Calculated properties

amorphous SiC:H with a hydrogen content of 42 at.% (simulation cell Si40C44H60), reaction Si-C + CH3OH → Si-OCH3 + H-C of one molecule with one Si-C bond, lowest value found among bonds of this type; r2SCAN on r2SCAN+rVV10 geometries (remark: barely checked against measurements; the glass is a bond-switching model; probably about 0.2 eV too low, to judge by coupled cluster on molecules; the attacked bond doesn't fully break); transition-state energy (relative to the free gas and the empty glass) 1.52 eV
otherwise clean GaSb(110) surface, reaction PH2* + H* → PH* + H2(g) (elimination from an adsorbed fragment; the group's H leaves with the other site's H) at two bonded surface atoms (Ga-PH2 and Sb-H), A = 1.58 nm² per surface cell; r2SCAN+rVV10; zero-point correction to the activation barrier -0.06 eV; zero-point correction to the reaction energy (to the separated products) -0.11 eV
reaction CH3CH2OH* → CH2CH2OH* + H* on Mo(110) with 1.1 toluene per nm² preadsorbed, in-plane cell area 1.75 nm²; rev-vdW-DF2 (remark: not checked against measurements); reaction energy (each species adsorbed separately) -0.54 eV
isolated In adatom on Cl-passivated Si(111) with one Cl per top-layer Si atom; PBEsol (remark: the same calculation in r2SCAN+rVV10 missed its lab check on barriers); hopping diffusion barrier in the easiest direction 0.134 eV